binary-encounter-Bethe (BEB) theory on G0W0 levels//ωB97X-D3(BJ) gives gaseous Co(EtCp) (name: (ethylcyclopentadienyl)cobalt) (remark: not checked against measurements) a total electron-impact ionization cross section at 50 eV of 21.9 Å², a total electron-impact ionization cross section at 70 eV of 23.2 Å², a total electron-impact ionization cross section at 100 eV of 22.9 Å², a total electron-impact ionization cross section at 200 eV of 18.8 Å², a total electron-impact ionization cross section at 500 eV of 11.5 Å² and a total electron-impact ionization cross section at 1000 eV of 7.15 Å².
binary-encounter-Bethe (BEB) theory on G0W0 levels//ωB97X-D3(BJ) predicts that gaseous CuCp(N2) (name: (cyclopentadienyl)(dinitrogen)copper) (remark: not checked against measurements) has a total electron-impact ionization cross section at 50 eV of 17.0 Å², a total electron-impact ionization cross section at 70 eV of 18.5 Å², a total electron-impact ionization cross section at 100 eV of 18.5 Å², a total electron-impact ionization cross section at 200 eV of 15.7 Å², a total electron-impact ionization cross section at 500 eV of 9.95 Å² and a total electron-impact ionization cross section at 1000 eV of 6.27 Å².
binary-encounter-Bethe (BEB) theory on G0W0 levels//ωB97X-D3(BJ) gives gaseous Mg(O2CH) (name: (formato)magnesium) (remark: not checked against measurements) a total electron-impact ionization cross section at 50 eV of 7.49 Å², a total electron-impact ionization cross section at 70 eV of 7.88 Å², a total electron-impact ionization cross section at 100 eV of 7.70 Å², a total electron-impact ionization cross section at 200 eV of 6.23 Å², a total electron-impact ionization cross section at 500 eV of 3.74 Å² and a total electron-impact ionization cross section at 1000 eV of 2.29 Å².
binary-encounter-Bethe (BEB) theory on G0W0 levels//ωB97X-D3(BJ) gives gaseous SiMe2(nPr) (name: dimethyl(propyl)silicon) (remark: not checked against measurements) a total electron-impact ionization cross section at 50 eV of 18.8 Å², a total electron-impact ionization cross section at 70 eV of 19.5 Å², a total electron-impact ionization cross section at 100 eV of 18.6 Å², a total electron-impact ionization cross section at 200 eV of 14.3 Å², a total electron-impact ionization cross section at 500 eV of 8.16 Å² and a total electron-impact ionization cross section at 1000 eV of 4.89 Å².
binary-encounter-Bethe (BEB) theory on Hartree-Fock orbitals with an ωB97M-V threshold predicts that gaseous Ti(SiMe3)(OMe)3 (name: trimethoxo(trimethylsilyl)titanium) (remark: not checked against measurements) has a total electron-impact ionization cross section at 50 eV of 26.2 Å², a total electron-impact ionization cross section at 70 eV of 28.1 Å², a total electron-impact ionization cross section at 100 eV of 27.7 Å², a total electron-impact ionization cross section at 200 eV of 22.4 Å², a total electron-impact ionization cross section at 500 eV of 13.3 Å² and a total electron-impact ionization cross section at 1000 eV of 8.14 Å².
binary-encounter-Bethe (BEB) theory on G0W0 levels//ωB97X-D3(BJ) predicts that gaseous Mo(NtBu)2(NMe2)2 (name: bis(tert-butylimido)bis(dimethylamido)molybdenum) (remark: not checked against measurements) has a total electron-impact ionization cross section at 50 eV of 49.9 Å², a total electron-impact ionization cross section at 70 eV of 52.5 Å², a total electron-impact ionization cross section at 100 eV of 50.8 Å², a total electron-impact ionization cross section at 200 eV of 40.0 Å², a total electron-impact ionization cross section at 500 eV of 23.4 Å² and a total electron-impact ionization cross section at 1000 eV of 14.1 Å².
binary-encounter-Bethe (BEB) theory on G0W0 levels//ωB97X-D3(BJ) gives gaseous Rh(PF3) (name: (trifluorophosphine)rhodium) (remark: not checked against measurements) a total electron-impact ionization cross section at 50 eV of 11.9 Å², a total electron-impact ionization cross section at 70 eV of 13.0 Å², a total electron-impact ionization cross section at 100 eV of 13.2 Å², a total electron-impact ionization cross section at 200 eV of 11.3 Å², a total electron-impact ionization cross section at 500 eV of 7.13 Å² and a total electron-impact ionization cross section at 1000 eV of 4.45 Å².
binary-encounter-Bethe (BEB) theory on G0W0 levels//ωB97X-D3(BJ) predicts that gaseous CaO (name: calcium monoxide) (remark: not checked against measurements) has a total electron-impact ionization cross section at 50 eV of 9.15 Å², a total electron-impact ionization cross section at 70 eV of 8.98 Å², a total electron-impact ionization cross section at 100 eV of 8.32 Å², a total electron-impact ionization cross section at 200 eV of 6.27 Å², a total electron-impact ionization cross section at 500 eV of 3.56 Å² and a total electron-impact ionization cross section at 1000 eV of 2.12 Å².
binary-encounter-Bethe (BEB) theory on G0W0 levels//ωB97X-D3(BJ) predicts that gaseous LuS (name: lutetium monosulfide) (remark: not checked against measurements) has a total electron-impact ionization cross section at 50 eV of 10.6 Å², a total electron-impact ionization cross section at 70 eV of 10.5 Å², a total electron-impact ionization cross section at 100 eV of 9.81 Å², a total electron-impact ionization cross section at 200 eV of 7.68 Å², a total electron-impact ionization cross section at 500 eV of 4.81 Å² and a total electron-impact ionization cross section at 1000 eV of 3.16 Å².
binary-encounter-Bethe (BEB) theory on G0W0 levels//ωB97X-D3(BJ) gives gaseous IrCp(CO)(PF3) (name: carbonyl(cyclopentadienyl)(trifluorophosphine)iridium) (remark: not checked against measurements) a total electron-impact ionization cross section at 50 eV of 24.9 Å², a total electron-impact ionization cross section at 70 eV of 26.9 Å², a total electron-impact ionization cross section at 100 eV of 26.8 Å², a total electron-impact ionization cross section at 200 eV of 22.2 Å², a total electron-impact ionization cross section at 500 eV of 13.5 Å² and a total electron-impact ionization cross section at 1000 eV of 8.35 Å².
binary-encounter-Bethe (BEB) theory on G0W0 levels//ωB97X-D3(BJ) predicts that gaseous RhMe(CO) (name: carbonyl(methyl)rhodium) (remark: not checked against measurements) has a total electron-impact ionization cross section at 50 eV of 13.3 Å², a total electron-impact ionization cross section at 70 eV of 14.0 Å², a total electron-impact ionization cross section at 100 eV of 13.7 Å², a total electron-impact ionization cross section at 200 eV of 11.2 Å², a total electron-impact ionization cross section at 500 eV of 6.73 Å² and a total electron-impact ionization cross section at 1000 eV of 4.12 Å².
binary-encounter-Bethe (BEB) theory on G0W0 levels//ωB97X-D3(BJ) gives gaseous Mo(CO)2(NO) (name: dicarbonyl(nitrosyl)molybdenum) (remark: not checked against measurements) a total electron-impact ionization cross section at 50 eV of 14.8 Å², a total electron-impact ionization cross section at 70 eV of 15.9 Å², a total electron-impact ionization cross section at 100 eV of 15.9 Å², a total electron-impact ionization cross section at 200 eV of 13.2 Å², a total electron-impact ionization cross section at 500 eV of 8.02 Å² and a total electron-impact ionization cross section at 1000 eV of 4.94 Å².
binary-encounter-Bethe (BEB) theory on G0W0 levels//ωB97X-D3(BJ) gives gaseous OsMe4 (name: tetramethylosmium) (remark: not checked against measurements) a total electron-impact ionization cross section at 50 eV of 21.3 Å², a total electron-impact ionization cross section at 70 eV of 22.0 Å², a total electron-impact ionization cross section at 100 eV of 21.0 Å², a total electron-impact ionization cross section at 200 eV of 16.3 Å², a total electron-impact ionization cross section at 500 eV of 9.39 Å² and a total electron-impact ionization cross section at 1000 eV of 5.65 Å².
binary-encounter-Bethe (BEB) theory on G0W0 levels//ωB97X-D3(BJ) predicts that gaseous Zn(NMe2) (name: (dimethylamido)zinc) (remark: not checked against measurements) has a total electron-impact ionization cross section at 50 eV of 11.3 Å², a total electron-impact ionization cross section at 70 eV of 12.0 Å², a total electron-impact ionization cross section at 100 eV of 11.8 Å², a total electron-impact ionization cross section at 200 eV of 9.80 Å², a total electron-impact ionization cross section at 500 eV of 6.15 Å² and a total electron-impact ionization cross section at 1000 eV of 3.88 Å².
binary-encounter-Bethe (BEB) theory on Hartree-Fock orbitals with an ωB97M-V threshold predicts that gaseous Fe(CO)3(thf) (name: tricarbonyl(tetrahydrofuran)iron) (remark: not checked against measurements) has a total electron-impact ionization cross section at 50 eV of 18.5 Å², a total electron-impact ionization cross section at 70 eV of 20.7 Å², a total electron-impact ionization cross section at 100 eV of 21.2 Å², a total electron-impact ionization cross section at 200 eV of 18.2 Å², a total electron-impact ionization cross section at 500 eV of 11.4 Å² and a total electron-impact ionization cross section at 1000 eV of 7.10 Å².
binary-encounter-Bethe (BEB) theory on G0W0 levels//ωB97X-D3(BJ) gives gaseous Ru(CO)2(PF3) (name: dicarbonyl(trifluorophosphine)ruthenium) (remark: not checked against measurements) a total electron-impact ionization cross section at 50 eV of 16.4 Å², a total electron-impact ionization cross section at 70 eV of 18.1 Å², a total electron-impact ionization cross section at 100 eV of 18.5 Å², a total electron-impact ionization cross section at 200 eV of 15.9 Å², a total electron-impact ionization cross section at 500 eV of 9.96 Å² and a total electron-impact ionization cross section at 1000 eV of 6.21 Å².